First-principles data

AgAuSn (No. 107)
functional: PBE
remark: doubtful: it includes the strain energy of another functional's geometry
formation energy from the elements: -0.02 eV per atom

lacunar spinel V4GaS8 (No. 216)
functional: SevenNet-0 (machine-learned potential)
formation energy from the elements: -0.92 eV per atom